Calculated properties

r2SCAN+rVV10 run on bare (111)-oriented iridium surface, surface Ir atom (bonded to 9 Ir, and to O of the adsorbate; 0.1 Å above the adsorbate-free surface's top heavy atom) beside the adsorbed product of the step MoO2Cl* → MoO2* + Cl* (earlier: MoO2Cl2 dissociates at its bond to Cl), adsorbed at an areal density of 0.98/nm² (remark: the product may have lower forms) finished: lower end of the Ir–Ir bond-length range = 2.66 Å, maximum Ir–Ir bond length = 2.82 Å, r(Ir_surf–O_ads) = 2.10 Å